When H8 N2 Pb4 S2 (C2/c) (in the Sn₄H₈N₂S₂ lattice) is calculated with PBE0, the calculated Eg is 2.97 eV.
When Ga4NPAs2 (P-4m2) is calculated with HSE06, the calculated Eg is 0.78 eV.
When KAg2PSe4 (I222) (on the lattice of KAu2PSe4) is calculated with MGGAC, the calculated Eg is 1.36 eV.
When Ba2 Co1 Cu1 N1 (P4/mmm) is calculated with r2SCAN, the calculated Eg is 0.00 eV.